Relaxed structures from a DFT study of Cu on In's site at the P core of the perfect 60° dislocation in InP (F-43m)

They can include metastable forms and reference structures, such as a clean host or a free molecule. Learned potentials proposed many of the starting structures, and made any amorphous part.

The defect in the dipole's cell (CuIn287P288), relaxed in r2SCAN:
576
Lattice="19.6787 -20.5315 -0.9592 23.5939 20.5315 0.4259 0 0 16.707" pbc="T T T"
P 25.753 -0.47 -0.306
P 23.925 -3.847 -0.026
In 19.038 -2.971 -0.027
In 26.337 -2.989 -0.026
In 24.026 -16.705 0.142
P 21.708 -7.258 0.143
In 24.113 -6.41 0.114
P 16.691 -3.865 0.078
P 31.571 -3.566 0.109
P 21.551 -17.55 0.179
In 16.826 -16.697 0.245
P 24.156 -14.124 0.21
In 26.601 -13.289 0.219
In 19.356 -13.248 0.247
P 26.647 -10.69 0.205
In 21.782 -9.822 0.204
In 29.073 -9.799 0.244
P 29.086 -7.185 0.163
In 16.897 -6.411 0.212
In 31.513 -6.222 0.21
P 11.367 -0.662 0.185
P 16.964 -14.144 0.312
P 19.382 -10.688 0.256
P 14.559 -7.361 0.335
In 14.631 -9.885 0.352
In 34.203 -2.895 0.408
P 12.239 -10.713 0.488
In 12.025 -3.078 0.521
In 9.803 -6.553 0.594
P 42.179 -0.477 0.553
In 37.484 0.426 0.598
P 7.407 -7.332 0.727
P 9.723 -4.059 0.688
P 35.009 -0.422 0.683
P 38.017 2.944 0.747
In 5.348 -2.945 0.851
In 33.454 4.055 0.924
In 35.858 7.301 0.858
P 6.066 -0.475 1.047
In 8.617 0.345 1.004
In 1.381 0.442 1.043
P 33.444 6.561 0.978
P 31.097 3.169 1.056
In 31.017 10.686 1.078
P 9.236 2.877 1.19
In 28.664 7.346 1.162
P 28.621 9.868 1.188
In 11.78 3.61 1.326
P 11.781 6.262 1.297
P 26.314 6.417 1.302
In 14.189 7.221 1.348
P 14.21 9.835 1.279
P 21.488 9.811 1.341
In 16.647 10.677 1.335
In 23.886 10.688 1.295
P 23.949 13.241 1.325
P 16.727 13.26 1.331
In 26.342 14.144 1.261
P 26.535 16.688 1.346
In 26.446 3.873 1.363
P 19.121 6.395 1.404
In 21.525 7.252 1.378
In 19.176 14.093 1.358
P 19.409 16.653 1.419
In 21.874 17.541 1.406
P 16.861 2.963 1.497
P 24.105 2.956 1.488
In 19.264 3.831 1.506
P 14.915 -0.495 1.717
P 29.316 -0.422 1.736
In 17.268 0.409 1.723
In 24.515 0.424 1.749
P 22.147 -0.462 1.786
In 22.653 -2.991 2.039
In 31.426 0.849 2.028
P 20.268 -3.848 2.081
P 27.672 -3.803 2.097
In 15.467 -2.992 2.149
In 30.115 -2.896 2.136
P 25.37 -7.25 2.212
In 20.48 -6.402 2.224
In 27.79 -6.381 2.233
P 17.957 -17.582 2.324
In 20.38 -16.673 2.268
P 20.534 -14.111 2.328
In 22.954 -13.25 2.292
P 22.993 -10.679 2.291
P 30.276 -10.722 2.346
In 18.19 -9.824 2.346
In 25.414 -9.828 2.28
P 18.099 -7.272 2.301
P 32.728 -7.16 2.321
In 15.819 -13.258 2.408
P 15.816 -10.722 2.436
In 13.391 -6.585 2.451
In 35.202 -6.39 2.457
P 13.249 -4.095 2.485
P 35.393 -3.812 2.502
In 11.038 -9.918 2.591
P 11.005 -7.41 2.639
In 37.915 -2.997 2.552
In 41.042 0.419 2.641
P 38.582 -0.493 2.676
In 6.268 -6.46 2.832
In 8.709 -3.176 2.834
In 34.058 0.673 2.809
In 36.962 3.907 2.844
P 6.322 -3.929 2.945
P 37.022 6.433 2.924
P 34.567 3.154 2.988
In 4.968 0.437 3.14
In 32.261 7.357 3.083
P 32.214 9.867 3.147
P 9.466 -0.734 3.215
P 2.481 -0.441 3.152
P 5.499 2.976 3.225
In 29.918 4.032 3.158
P 29.87 6.539 3.235
P 11.582 -1.113 3.313
In 8.005 3.777 3.253
P 8.111 6.367 3.293
In 27.44 10.712 3.287
P 27.466 13.246 3.342
In 10.566 7.188 3.361
In 25.111 7.271 3.394
P 17.861 9.811 3.43
P 25.063 9.818 3.378
In 13.002 10.747 3.351
In 20.283 10.664 3.43
P 20.362 13.228 3.444
In 22.78 14.108 3.421
In 25.434 17.583 3.447
P 13.123 2.892 3.496
P 27.645 3.001 3.455
P 15.452 6.378 3.456
P 22.732 6.387 3.47
In 17.877 7.237 3.481
P 23.01 16.662 3.492
P 20.509 2.962 3.614
In 15.563 3.796 3.554
In 22.89 3.834 3.564
In 13.564 0.368 3.742
In 20.895 0.422 3.845
In 28.072 0.492 3.786
P 18.513 -0.455 3.869
P 25.753 -0.476 3.867
P 16.697 -3.871 4.248
P 23.923 -3.853 4.15
In 19.044 -2.975 4.156
In 26.335 -2.994 4.15
In 23.984 -16.663 4.344
P 21.704 -7.264 4.317
P 29.086 -7.188 4.337
In 24.111 -6.417 4.29
P 31.572 -3.568 4.283
P 21.528 -17.54 4.36
In 16.827 -16.694 4.421
P 24.142 -14.095 4.39
In 26.584 -13.257 4.405
In 19.355 -13.25 4.423
P 19.377 -10.689 4.432
P 26.642 -10.67 4.381
In 21.78 -9.829 4.379
In 29.074 -9.801 4.417
In 16.9 -6.418 4.393
In 31.514 -6.224 4.384
P 16.96 -14.139 4.492
In 14.639 -9.909 4.547
P 14.57 -7.388 4.543
P 12.25 -10.749 4.649
In 12.022 -3.224 4.577
In 34.204 -2.894 4.582
P 42.149 -0.475 4.73
In 9.809 -6.671 4.756
In 37.487 0.431 4.77
P 7.393 -7.368 4.898
P 9.74 -4.182 4.88
P 35.012 -0.42 4.857
P 38.015 2.952 4.923
In 35.864 7.27 5.029
In 5.339 -2.943 5.054
In 33.453 4.045 5.099
In 1.329 0.457 5.23
P 31.096 3.159 5.231
P 33.444 6.549 5.154
P 6.08 -0.459 5.268
In 8.612 0.395 5.296
In 28.658 7.33 5.338
In 31.008 10.651 5.253
P 9.221 2.905 5.391
P 28.609 9.852 5.363
In 26.338 14.141 5.444
In 11.773 3.653 5.542
In 26.445 3.865 5.538
P 11.772 6.279 5.487
P 26.308 6.408 5.477
In 14.193 7.216 5.53
P 14.207 9.829 5.457
P 21.48 9.803 5.518
In 16.645 10.672 5.513
In 23.879 10.683 5.472
P 23.944 13.239 5.504
P 16.724 13.255 5.508
In 19.172 14.089 5.536
P 26.528 16.692 5.534
P 19.108 6.38 5.58
In 21.514 7.242 5.555
P 19.401 16.65 5.597
In 21.862 17.539 5.588
P 16.841 2.948 5.678
P 24.104 2.949 5.662
In 19.256 3.815 5.684
P 14.813 -0.526 5.93
P 29.316 -0.426 5.911
In 17.213 0.397 5.918
In 24.519 0.419 5.922
P 22.154 -0.471 5.954
In 22.654 -2.999 6.218
In 31.428 0.841 6.203
P 20.269 -3.856 6.263
P 27.672 -3.806 6.271
In 15.501 -3.01 6.323
In 30.115 -2.899 6.311
P 25.369 -7.25 6.39
In 20.483 -6.41 6.404
In 27.79 -6.383 6.407
P 17.952 -17.579 6.504
In 20.374 -16.668 6.46
P 20.531 -14.107 6.508
In 22.951 -13.246 6.488
P 22.992 -10.677 6.472
P 30.274 -10.712 6.524
In 18.189 -9.829 6.527
In 25.412 -9.827 6.467
P 18.099 -7.277 6.483
P 32.727 -7.159 6.496
In 15.816 -13.259 6.597
P 15.812 -10.721 6.64
In 13.373 -6.588 6.636
In 35.2 -6.389 6.633
P 13.25 -4.063 6.608
P 35.389 -3.811 6.678
In 37.909 -2.995 6.729
In 11.056 -9.991 6.759
P 11.023 -7.49 6.799
In 41.028 0.424 6.826
P 38.572 -0.491 6.854
In 6.27 -6.483 7.005
In 8.725 -3.275 6.998
In 34.061 0.672 6.987
In 36.961 3.91 7.027
P 6.324 -3.946 7.125
P 37.017 6.437 7.114
P 34.566 3.153 7.168
P 2.44 -0.433 7.322
In 4.897 0.473 7.318
In 29.918 4.022 7.334
In 32.258 7.341 7.26
P 32.214 9.85 7.323
P 5.477 2.998 7.402
P 29.866 6.529 7.411
P 9.433 -0.824 7.456
In 7.971 3.826 7.452
P 8.099 6.402 7.47
In 13.002 10.75 7.529
In 27.436 10.706 7.462
P 27.464 13.241 7.52
P 27.644 2.997 7.632
P 15.442 6.362 7.64
P 22.732 6.385 7.644
In 10.559 7.204 7.555
In 25.111 7.268 7.568
P 17.857 9.803 7.607
P 25.059 9.815 7.553
In 20.28 10.659 7.609
P 20.359 13.224 7.622
In 22.777 14.105 7.601
In 25.424 17.582 7.636
P 13.102 2.845 7.688
In 15.553 3.778 7.742
In 22.895 3.832 7.737
In 17.871 7.227 7.661
P 23.002 16.661 7.671
P 20.514 2.958 7.787
P 18.527 -0.463 8.022
P 25.755 -0.479 8.042
In 13.603 0.332 8.024
In 20.907 0.417 8.006
In 28.074 0.489 7.962
P 23.926 -3.855 8.328
In 19.041 -2.984 8.336
In 26.338 -2.996 8.327
P 16.686 -3.875 8.439
P 21.534 -17.539 8.543
P 21.708 -7.265 8.497
P 29.086 -7.182 8.513
In 24.114 -6.416 8.469
P 31.571 -3.566 8.46
In 16.824 -16.696 8.604
In 24 -16.68 8.567
P 24.147 -14.105 8.577
In 19.355 -13.25 8.606
In 26.588 -13.266 8.615
P 19.379 -10.691 8.611
P 26.644 -10.675 8.564
In 21.781 -9.828 8.561
In 29.072 -9.793 8.598
In 16.895 -6.425 8.572
In 31.514 -6.221 8.561
P 11.299 -0.945 8.624
P 16.96 -14.142 8.675
In 14.623 -9.872 8.738
In 12.075 -3.414 8.723
P 14.542 -7.338 8.753
In 34.203 -2.893 8.76
P 12.241 -10.73 8.863
In 9.815 -6.818 8.915
P 42.145 -0.475 8.907
P 9.787 -4.343 8.971
P 35.009 -0.42 9.036
In 37.484 0.431 8.952
P 7.379 -7.397 9.074
P 38.013 2.951 9.104
In 5.349 -2.956 9.243
In 35.864 7.285 9.223
In 33.455 4.05 9.28
P 33.445 6.555 9.336
In 1.327 0.462 9.428
In 8.346 0.484 9.445
P 31.097 3.166 9.413
In 30.997 10.625 9.429
P 5.936 -0.43 9.451
P 9.183 2.922 9.549
In 28.655 7.32 9.514
P 28.6 9.84 9.537
P 14.206 9.831 9.633
In 26.343 14.147 9.624
In 11.773 3.644 9.743
In 26.444 3.863 9.715
P 11.764 6.276 9.664
P 26.304 6.404 9.653
In 14.188 7.218 9.713
In 21.526 7.25 9.731
P 21.488 9.809 9.695
In 16.645 10.674 9.69
In 23.887 10.688 9.651
P 23.95 13.242 9.681
P 16.723 13.256 9.684
In 19.171 14.09 9.713
P 26.533 16.696 9.715
P 24.103 2.948 9.839
P 19.121 6.391 9.756
P 19.395 16.652 9.773
In 21.855 17.541 9.767
P 16.868 2.961 9.854
In 19.277 3.829 9.858
P 14.918 -0.523 10.104
P 22.157 -0.47 10.124
P 29.318 -0.423 10.09
In 17.289 0.418 10.082
In 24.522 0.418 10.096
P 20.271 -3.856 10.439
In 22.656 -2.997 10.392
In 31.428 0.847 10.383
P 27.674 -3.803 10.45
In 15.479 -3.031 10.521
In 30.117 -2.896 10.49
In 20.377 -16.673 10.644
In 25.415 -9.825 10.646
P 25.372 -7.248 10.569
In 20.484 -6.411 10.58
In 27.792 -6.38 10.587
P 10.201 -0.906 10.615
P 17.955 -17.584 10.681
P 20.534 -14.11 10.687
In 22.954 -13.247 10.669
P 22.995 -10.676 10.65
P 30.276 -10.704 10.698
In 18.19 -9.829 10.704
P 18.101 -7.277 10.659
P 32.728 -7.152 10.673
In 15.815 -13.251 10.773
P 15.811 -10.711 10.813
In 35.202 -6.385 10.81
In 13.351 -6.508 10.862
P 13.19 -3.974 10.899
P 35.389 -3.808 10.855
In 37.909 -2.995 10.908
In 11.05 -9.934 10.978
P 11.003 -7.423 11.041
In 8.884 -3.231 11.03
P 38.574 -0.492 11.032
In 41.032 0.42 11.007
In 6.304 -6.415 11.173
In 34.06 0.674 11.167
In 36.961 3.911 11.207
P 6.441 -3.879 11.283
P 34.566 3.155 11.348
P 37.019 6.438 11.299
In 32.262 7.358 11.442
P 2.437 -0.437 11.506
In 29.92 4.034 11.514
P 32.217 9.869 11.506
In 4.93 0.418 11.647
P 5.514 2.964 11.6
P 29.871 6.541 11.59
In 27.455 10.727 11.639
In 8.04 3.759 11.712
P 8.114 6.365 11.66
In 10.559 7.212 11.739
In 25.12 7.28 11.747
P 25.076 9.829 11.731
In 13.004 10.758 11.705
P 27.5 13.265 11.689
P 27.647 3.003 11.81
P 15.47 6.404 11.814
P 22.741 6.395 11.822
In 17.893 7.252 11.835
P 17.869 9.824 11.783
In 20.29 10.671 11.784
P 20.364 13.233 11.798
In 22.782 14.11 11.778
P 22.999 16.663 11.846
In 25.418 17.589 11.817
P 13.169 2.927 11.854
In 15.591 3.827 11.912
In 22.902 3.841 11.916
P 20.522 2.968 11.967
In 13.642 0.397 12.108
In 28.075 0.494 12.14
P 18.551 -0.452 12.201
P 25.756 -0.474 12.22
In 20.926 0.427 12.183
P 23.927 -3.851 12.505
In 19.044 -2.977 12.508
In 26.339 -2.992 12.504
P 11.305 -0.588 12.46
In 24.115 -6.413 12.646
P 16.696 -3.877 12.619
P 31.572 -3.564 12.639
P 21.542 -17.547 12.721
In 24.013 -16.679 12.726
P 26.647 -10.675 12.741
In 21.784 -9.826 12.737
P 21.71 -7.263 12.673
P 29.087 -7.182 12.693
In 31.515 -6.219 12.74
In 16.826 -16.7 12.778
P 16.965 -14.146 12.844
P 24.153 -14.104 12.753
In 19.357 -13.25 12.781
In 26.6 -13.267 12.782
P 19.383 -10.69 12.787
In 29.075 -9.795 12.776
In 16.901 -6.423 12.75
In 14.625 -9.863 12.911
P 14.548 -7.332 12.929
In 34.204 -2.893 12.939
P 12.246 -10.721 13.05
In 12.012 -3.036 13.004
In 9.801 -6.549 13.118
P 42.147 -0.475 13.091
In 37.486 0.428 13.131
P 9.74 -4.038 13.228
P 35.011 -0.42 13.214
P 7.406 -7.319 13.253
P 38.015 2.948 13.281
In 5.33 -2.885 13.382
In 35.863 7.293 13.403
P 6.261 -0.549 13.532
In 33.454 4.055 13.458
P 33.446 6.56 13.515
In 1.335 0.448 13.612
P 31.096 3.17 13.591
In 31.022 10.695 13.606
Cu 9.894 0.647 13.733
P 9.375 2.821 13.699
In 28.667 7.351 13.691
P 28.627 9.875 13.716
P 11.814 6.346 13.835
P 26.318 6.421 13.831
P 14.223 9.866 13.809
In 23.889 10.688 13.826
In 26.35 14.135 13.793
In 11.792 3.73 13.892
In 26.45 3.877 13.893
P 19.125 6.4 13.934
In 14.22 7.262 13.889
In 21.529 7.255 13.909
P 21.491 9.813 13.871
In 16.659 10.694 13.867
P 23.954 13.239 13.854
P 16.73 13.272 13.861
In 19.178 14.098 13.89
P 26.548 16.671 13.866
In 21.861 17.542 13.946
P 16.872 2.979 14.032
P 24.11 2.959 14.017
In 19.279 3.838 14.038
P 19.401 16.657 13.951
P 14.941 -0.502 14.212
In 17.291 0.435 14.25
P 22.162 -0.461 14.306
P 29.316 -0.42 14.269
In 24.526 0.427 14.275
P 20.273 -3.85 14.613
P 27.673 -3.802 14.628
In 22.657 -2.99 14.568
In 31.425 0.851 14.562
P 25.371 -7.248 14.746
In 15.471 -3.004 14.684
In 30.116 -2.895 14.667
In 20.38 -16.674 14.811
In 22.956 -13.247 14.839
P 22.996 -10.676 14.827
In 25.417 -9.826 14.821
P 18.107 -7.275 14.836
In 20.486 -6.404 14.754
In 27.792 -6.38 14.764
P 17.956 -17.583 14.857
P 20.536 -14.111 14.863
In 15.819 -13.262 14.94
P 30.278 -10.706 14.879
In 18.195 -9.826 14.879
P 32.729 -7.151 14.852
P 15.823 -10.726 14.971
In 13.341 -6.454 15.006
In 35.203 -6.385 14.989
P 35.392 -3.808 15.034
In 11.04 -9.874 15.134
P 13.179 -3.929 15.057
In 37.913 -2.996 15.087
P 10.988 -7.358 15.189
P 38.578 -0.493 15.212
In 41.036 0.419 15.189
In 8.728 -2.977 15.334
In 34.058 0.673 15.342
In 6.293 -6.415 15.366
P 6.372 -3.89 15.447
In 36.961 3.908 15.382
P 34.566 3.154 15.523
P 37.022 6.434 15.471
P 9.598 -0.575 15.561
In 5.06 0.37 15.56
In 32.264 7.377 15.616
P 2.514 -0.45 15.662
P 5.548 2.936 15.734
In 8.081 3.719 15.729
In 29.921 4.043 15.69
P 32.219 9.89 15.679
P 8.129 6.339 15.813
P 29.874 6.552 15.766
In 27.453 10.728 15.819
In 10.565 7.206 15.905
In 25.12 7.28 15.924
P 25.075 9.828 15.908
In 13.004 10.758 15.885
P 27.492 13.262 15.872
In 22.787 14.111 15.95
P 13.158 2.876 15.992
P 27.648 3.009 15.987
P 15.467 6.393 15.989
P 22.741 6.396 16
In 17.886 7.248 16.014
P 17.869 9.822 15.96
In 20.29 10.671 15.961
P 20.368 13.234 15.973
P 23.02 16.663 16.017
In 25.447 17.587 15.964
P 20.52 2.97 16.146
In 15.56 3.807 16.09
In 22.9 3.843 16.094
In 13.579 0.296 16.215
In 28.072 0.499 16.318
P 18.545 -0.446 16.376
In 20.919 0.429 16.364
